First-principles data

HfOs$_2$Si$_2$ (I4/mmm) | r2SCAN | volume 16 Å³ per atom
K$_2$NiCl$_6$ (Fm$\bar{3}$m) | r2SCAN with spin-orbit coupling | valley splitting of the valence edge in r2SCAN 0.000 meV
NaFeIr$_2$O$_8$ (C2/c) | r2SCAN+U | formation energy -1.1 eV per atom
YAlO3 (Imma) | r2SCAN | density 5.38 g/cm³ | cohesive energy 6.86 eV/atom [measured: YAlO3 (perovskite, Pnma): density 5.37 g/cm³ (single crystal)]
CaNiO$_3$ (P6$_3$/mmc) | r2SCAN | formation energy -1.9 eV per atom
CsRbSn$_2$I$_6$ (Imm2) | HSEsol | net magnetic moment 0.0 μB per atom
KNa$_3$O$_2$ (R$\bar{3}$m) | r2SCAN+rVV10 | calculated least direct gap 1.69 eV
Co$_2$FeCl$_7$ (C2/m) | r2SCAN+U | formation energy -1.0 eV per atom
RbHg$_2$F$_6$ (P4/mmm) | r2SCAN | formation energy -1.8 eV per atom
CuPS$_4$ (C2/c) | r2SCAN | electronic permittivity by r2SCAN 6.42
Mn$_3$VO$_4$ (Pm$\bar{3}$m) | PBE+U | formation energy -2.0 eV per atom
defect chalcopyrite ZnGa$_2$S$_4$ (I$\bar{4}$) | PBE | net magnetic moment 0.0 μB per atom
Na$_2$Tl$_{10}$O$_5$I$_2$ (C2/m) | r2SCAN+rVV10 | formation energy -0.8 eV per atom
Hf2Zr2In (Cmmm) | r2SCAN | calculated band gap 0.0 eV
Gd$_4$O$_5$Se (P$\bar{3}$m1) | r2SCAN | formation energy -3.5 eV per atom
LiIn$_5$Se$_4$S$_4$ (F$\bar{4}$3m) | r2SCAN+rVV10 | bulk modulus 63 GPa